First-principles data

r²SCAN+rVV10//rev-vdW-DF2 gives the dissociation of adsorbed HCOOH into adsorbed HCOO and H on Ru(0001) with 1.3 preadsorbed Cp ligands per nm² (cell cross-section 1.59 nm^2) (remark: the same calculation in rev-vdW-DF2 missed its lab check on clean surfaces' barriers; any barrier to entering the layer is left out) a transition-state energy relative to the gas-phase reactant of -0.81 eV.
r²SCAN+rVV10//rev-vdW-DF2 gives the loss of one O atom from adsorbed HCOOH to the Mo(110) surface, leaving CHOH* and O*, at a (CH<sub>3</sub>)<sub>3</sub>CN precoverage of 2.9 per nm² (cell cross-section 1.75 nm^2) (remark: the same calculation in rev-vdW-DF2 missed its lab check on clean surfaces' barriers; any barrier to entering the layer is left out) a transition-state energy relative to the gas-phase reactant of -1.15 eV.
rev-vdW-DF2 gives the reaction NiCp(NO)* → Ni(NO)* + (Cp)* on Ni/Si-terminated NiSi(111) precovered with 2.6 N(CH3)2 per nm² (cell cross-section 1.16 nm^2) (remark: this method missed its lab check on clean surfaces' barriers; the layer rearranges into a higher form than its reference, and a lower one may exist; the path may rise further; only an estimate, as no saddle converged) a transition-state energy relative to the gas-phase reactant of -0.54 eV.
rev-vdW-DF2 predicts that the reaction HCOOH* → COOH* + H* on Rh(111) precovered with 1.9 (EtCp) per nm² (1.57 nm² cell) (remark: this method missed its lab check on clean surfaces' barriers; any barrier to entering the layer is left out) has a transition-state energy relative to the gas-phase reactant of -0.20 eV.
optB88-vdW//rev-vdW-DF2 predicts that the reaction SiH3N(CH3)2* → SiH2N(CH3)2* + H* on Co/Si-terminated CoSi(100) precovered with 4.3 PF3 per nm² (1.17 nm² cell) (remark: the same calculation in rev-vdW-DF2 missed its lab check on clean surfaces' barriers) has a transition-state energy relative to the gas-phase reactant of -1.04 eV and a ΔΔE_TS (covered − clean, each vs. gas phase) of 0.84 eV.
RPBE//rev-vdW-DF2 gives the reaction Ir(acac)3* → Ir(CH3C(O)CC(CH3)O)(acac)2* + H* on Ir(211) precovered with 5.5 H per nm² (1.82 nm² cell, acac: acetylacetonate) (remark: any barrier to entering the layer is left out) a transition-state energy relative to the gas-phase reactant of 2.12 eV.
rev-vdW-DF2 gives the reaction W((CH3)3CN)2(N(CH3)2)2* → W(CH3C(CH2)(CH3)N)((CH3)3CN)(N(CH3)2)2* + H* on Si-terminated tetragonal WSi2(112) (remark: this method missed its lab check) a transition-state energy relative to the gas-phase reactant of -1.39 eV.
r²SCAN+rVV10//rev-vdW-DF2 gives the reaction Al(Me-amd)(C2H5)2* → Al(Me-amd)(C2H5)* + C2H5* on Al-terminated NiAl(100) (Me-amd: N,N'-dimethylacetamidinate) (remark: the same calculation in rev-vdW-DF2 missed its lab check) a transition-state energy relative to the gas-phase reactant of -2.98 eV.
RPBE//rev-vdW-DF2 gives the reaction Si2H6* → SiH3SiH2* + H* on Si-terminated TaSi2(10-12) precovered with 7.9 Br per nm² (1.53 nm² cell) (remark: the layer has a lower arrangement that the search missed; the saddle has no imaginary mode on a rigid slab; the surface itself rearranges; the layer rearranges into a higher form than its reference, and a lower one may exist; may include a further rebuilding of the surface; DFT didn't follow the whole path) a transition-state energy relative to the gas-phase reactant of 2.13 eV.
rev-vdW-DF2 gives AlI<sub>3</sub>(ads) → AlI<sub>2</sub>(ads) + I(ads) on θ-CuAl<sub>2</sub>(001) (Al termination, Cl precoverage 8.2 nm⁻²) (cell cross-section 1.46 nm^2) (remark: this method missed its lab check on clean surfaces' barriers; the surface itself rearranges; the layer rearranges into a higher form than its reference, and a lower one may exist; any barrier to entering the layer is left out) a transition-state energy relative to the gas-phase reactant of -0.11 eV.
r²SCAN+rVV10//rev-vdW-DF2 predicts that the reaction SiH<sub>3</sub>N(CH<sub>3</sub>)<sub>2</sub>* → SiH<sub>2</sub>N(CH<sub>3</sub>)<sub>2</sub>* + H* on Ni-terminated δ-Ni<sub>2</sub>Si(100) (axes b < a < c) precovered with 2.9 CH<sub>2</sub>CHCH<sub>2</sub> per nm² (cell cross-section 1.05 nm^2) (remark: the same calculation in rev-vdW-DF2 missed its lab check on clean surfaces' barriers; the layer rearranges into a higher form than its reference, and a lower one may exist; the top lies below the separated reactants or products) has a transition-state energy relative to the gas-phase reactant of -1.77 eV and a ΔΔE_TS (covered − clean, each vs. gas phase) of 0.66 eV.
rev-vdW-DF2 gives the reaction Ti(N(CH3)2)2Cl2* → Ti(CH3NCH2)(N(CH3)2)Cl2* + H* on Si-terminated C54-TiSi2(111) precovered with 7.3 CH3 per nm² (1.36 nm² cell) (remark: this method missed its lab check on clean surfaces' barriers; the layer has a lower arrangement that the search missed; the surface itself rearranges; counts from the reactant's rearranged layer; may include a further rebuilding of the surface) a transition-state energy relative to the gas-phase reactant of 1.11 eV.
RPBE//rev-vdW-DF2 predicts that the reaction Ru(C6H6)(chd)* → Ru(cyclo[CH2CHCHCHCHCH])(C6H6)* + H* on Al-terminated RuAl(100) precovered with 4.3 C2H5 per nm² (1.61 nm² cell, chd: 1,3-cyclohexadiene) has a transition-state energy relative to the gas-phase reactant of 2.60 eV and a ΔΔE_TS (covered − clean, each vs. gas phase) of 1.26 eV.
r²SCAN+rVV10//rev-vdW-DF2 predicts that the surface reaction SiCl<sub>4</sub>* → SiCl<sub>3</sub>* + Cl* over Si-terminated CoSi<sub>2</sub>(111) with a preadsorbed Cl density of 9.0 per nm² (cell cross-section 1.12 nm^2) (remark: the same calculation in rev-vdW-DF2 missed its lab check on clean surfaces' barriers; the barrier may be too high, as the path starts above the reactants' lowest state; the saddle has no imaginary mode on a rigid slab; the surface itself rearranges; the layer rearranges into a higher form than its reference, and a lower one may exist; may include a further rebuilding of the surface; the saddle is mainly another motion than the bond's breaking) has a transition-state energy relative to the gas-phase reactant of 3.67 eV and a ΔΔE_TS (covered − clean, each vs. gas phase) of 3.03 eV.
RPBE//rev-vdW-DF2 gives the reaction Rh(CH2CHCH2)(CO)2* → Rh(CH2CCH2)(CO)2* + H* on Si-terminated MnP-type RhSi(011) (axes b < a < c) precovered with 3.8 CH2CHCH2 per nm² (1.58 nm² cell) (remark: the layer has a lower arrangement that the search missed; the surface itself rearranges; the barrier may be too low, as DFT didn't follow the whole path; any barrier to entering the layer is left out) a transition-state energy relative to the gas-phase reactant of 2.45 eV.
optB88-vdW//rev-vdW-DF2 predicts that TaF<sub>5</sub>* → TaF<sub>4</sub>* + F* on the Al-terminated Al<sub>3</sub>Ta(110) surface with 7.2 CH<sub>3</sub>/nm² preadsorbed (cell cross-section 1.4 nm^2) (remark: the same calculation in rev-vdW-DF2 missed its lab check on clean surfaces' barriers; the layer has a lower arrangement that the search missed; the saddle has no imaginary mode on a rigid slab; the layer rearranges into a lower form than its reference; any barrier to entering the layer is left out) has a transition-state energy relative to the gas-phase reactant of -0.24 eV.
RPBE//rev-vdW-DF2 predicts that the reaction MoF6* → MoF5* + F* on Si-terminated tetragonal MoSi2(112) precovered with 19.4 Mo per nm² (1.24 nm² cell) (remark: further bonds break past the saddle) has a transition-state energy relative to the gas-phase reactant of -3.90 eV.
optB88-vdW//rev-vdW-DF2 gives the reaction ScCp3* → Sc(cyclo[CCHCHCHCH])Cp2* + H* on Al/Sc-terminated Al3Sc(111) precovered with 15.3 Al per nm² (cell cross-section 2.03 nm^2) (remark: the same calculation in rev-vdW-DF2 missed its lab check on clean surfaces' barriers; the barrier may be too high, as the path starts above the reactants' lowest state; the surface itself rearranges; a lower path, on which other bonds change too, may exist; the barrier may be too low, as DFT didn't follow the whole path) a transition-state energy relative to the gas-phase reactant of -0.30 eV and a ΔΔE_TS (covered − clean, each vs. gas phase) of 0.18 eV.
RPBE//rev-vdW-DF2 predicts that the reaction Si3H8* → SiH3SiH2* + SiH3* on Si-terminated NbSi2(10-12) precovered with 9.1 Cl per nm² (1.53 nm² cell) (remark: the layer has a lower arrangement that the search missed; the surface itself rearranges; the layer rearranges into a higher form than its reference, and a lower one may exist; the search may have missed a lower arrangement of the layer; may include a further rebuilding of the surface; getting through the layer probably has a higher barrier; only an estimate, as no saddle converged) has a transition-state energy relative to the gas-phase reactant of 2.87 eV.